BeSn2ZnTe4 (space group C2/m) by MACE-MPA-0 (machine-learned potential) (remark: without LO-TO splitting) -> highest zone-center phonon frequency 215 cm-1
CsAgRuCl6 (space group P312) by DFT (PBEsol) -> volume 31.1 Å³/atom
MoS2 (space group P-6m2), +1.5% biaxial strain in the (0001) plane by DD-RSH-CAM -> computed band gap 1.48 eV
Hf3GeN (space group Cmcm) by DFT (r2SCAN) -> longest distance from N to its first shell of neighbours 2.284 Å
LiMnSb (space group P4/nmm) by hybrid DFT (HSE06) (remark: not the ground state; doubtful: it includes the strain energy of another functional's geometry) -> formation energy -0.38 eV/atom
MgCdCl2 (space group P63/mmc) by vdW-DF-C09 (remark: without LO-TO splitting) -> highest zone-center phonon frequency 413 cm-1
WMoS3Se, sheet, -2% uniaxial strain in its plane, at right angles to a shortest lattice vector by HISS (remark: doubtful) -> electron affinity 4.12 eV
ScSiO (space group R-3m) by hybrid DFT (HSE06) -> formation energy -2.18 eV/atom